DFT results

Pb2ZrTiO6 (R3m, rhombohedral), platinum interstitial (Pt_i) by HSE -> nearest-neighbour Pt–O distance, charge state +4 2.01 Å, nearest-neighbour Pt–O distance, charge state +3 2.03 Å, nearest-neighbour Pt–O distance, charge state +2 2.03 Å
MgZnO2 (Pmc21), Pt on Zn's site, an ordered alloy by r²SCAN -> nearest-neighbour Pt–O distance, charge state +2 2.03 Å, distance of the Pt atom from the lattice site, charge +2 0.28 Å, nearest-neighbour Pt–O distance, charge state +1 2.06 Å, distance of the Pt atom from the lattice site, charge +1 0.40 Å, nearest-neighbour Pt–O distance, charge state 0 2.04 Å, distance of the Pt atom from the lattice site, charge 0 0.44 Å